Simulation summary

Crystal & Space group & System & Method & Remark & Result \\
\hline
(11-20) Si3GeSn2 surface & P3m1 & 8.2 Å film, hydrogen-capped & PBEsol & - & calculated band gap 0.95 eV \\
In2GaAsSb2 & Imm2 & - & PBEsol & without LO-TO splitting & top optical phonon 156 cm-1 \\
In2GaAl2N5 & Cm & - & HSE06@PBE & - & calculated band gap 2.24 eV \\
ordered Mg0.25Zn0.75S & P-43m & - & PBE & - & volume 20.9 Å³/atom \\
FeNiB2 & Pmn21 & - & PBE & - & density of states within about 0.4 eV of the Fermi level 0.479 states/eV per atom \\
Ga5AlP5As & Pm & Sn_{Ga} defect (site 1 of 5), 1 in 10 & LDA & - & lattice constant a 6.731 Å; lattice constant b 3.887 Å; lattice constant c 9.441 Å; mean distance from the doped site to its 4 nearest neighbours 2.519 Å; change in volume per atom 2.322 % \\
LaYAl2O6 & R32 & neutral Vac_{O} defect (5-fold site), 40-atom cell, from the pure elements & PBE & - & defect formation energy 6.25 eV \\
ScAl2N3 & Immm & B_{Al} defect, 1 in 10 & r2SCAN & - & lattice constant a 2.938 Å; lattice constant b 4.332 Å; lattice constant c 8.922 Å; change in volume per atom 0.670 % \\
LiPd7 & Fm-3m & Mg_{Li} defect, 1 in 4 & PBEsol & doubtful & substitution energy -0.90 eV \\
(110) ordered Ta0.75Nb0.25C surface & P4/mmm & 11.2 Å film & PBE & - & surface energy 1.53 J/m2 \\
YScSi2O7 & C2 & N_{O} defect (site 4 of 4), 14.3% N & PBEsol & - & calculated widest gap near the Fermi level 2.891 eV; calculated gap between filled and empty levels 0.978 eV \\
(010) MnP-type chromium phosphide surface & - & 6.0 Å film & r2SCAN & doubtful & work function 4.56 eV \\